Calculations on Sc2MnGa (#123) with r2SCAN+SOC yield a density of electronic states g(E) within roughly 0.2 eV on either side of the Fermi level of 0.798 states/eV per atom, a largest single-site spin moment (m_max) of 3.788 μ_B and a maximum absolute site-resolved orbital moment m_orb of 0.006 μ_B.

Calculations on AlIn2Se3 (#1) (+2.4% uniaxial strain along [010]) with rev-vdW-DF2 yield a calculated energy gap of 0.52 eV.

Calculations on Ga2SeTe2 (#44) (+0.75% uniaxial strain along [100]) with HSE06 yield a lattice parameter along the a axis of 4.179 Å, a unit-cell parameter b of 12.21 Å, a lattice constant c of 5.974 Å, a mass per unit volume of 5.161 g/cm³, an avg. NN distance r_NN of 2.473 Å and a smallest first-neighbour distance of tellurium of 2.649 Å.

With r2SCAN, we obtain for Mg2ScSbO6 (#146) a bulk modulus K of 174 GPa.

With vdW-DF2, we obtain for CdHg3Te4 (R3m) a VRH shear modulus G of 9.28 GPa, a VRH Young's modulus of 24.95 GPa, an elastic constant C11 of 42.36 GPa, an elastic constant C12 of 20.63 GPa, an elastic constant C13 of 17.45 GPa and an elastic constant C33 of 44.90 GPa.

Calculations on LaIrInGa4 (#123) with PBEsol yield a mass per unit volume of 8.671 g/cm³, an avg. NN distance r_NN of 2.738 Å, a lattice parameter along the a axis of 4.467 Å, a lattice constant c of 6.957 Å and an average La-site bond length (14 nearest neighbors) of 3.181 Å.

With r2SCAN, we obtain for CmSi2 (#141) a lowest zone-center optical phonon frequency (negative if imaginary) of 78.78 cm^-1.

Calculations on Ta4IrCu3 (Pmmm) (+2.25% uniaxial strain along [010]) with r2SCAN yield a density of electronic states g(E) within roughly 0.2 eV on either side of the Fermi level of 0.720 states/eV per atom, an E(ε) − E(0) of 1.993 meV per atom and a longitudinal stress in uniaxial tension (+) or compression (−) of 2.251 GPa.